[DFT-r2SCAN] Y5Mg4Zr (space group P4/mmm): net magnetic moment μ = 0.07 μB per atom